With DD-PBE0 on HSE06 geometries, we obtain for the oxygen-magnesium pair (O(i)–Mg(Si)) in 4H-silicon carbide (4H, Si(k) site, q = -1, S = 1/2, approx. Cs symmetry) an integrated spin density summed over all C sites of 0.82 electrons, an integrated spin density summed over all Mg sites of 0.02 electrons, an integrated spin density summed over all O sites of 0.09 electrons and an integrated spin density summed over all Si sites of 0.07 electrons. Calculations on O on C's site next to O on C's site in C [Fd-3m] (charge -1, spin 1/2, about Cs symmetry) with PBEsol on HSE06 geometries yield an integrated spin density summed over all C sites of 0.87 electrons and an integrated spin density summed over all O sites of 0.13 electrons.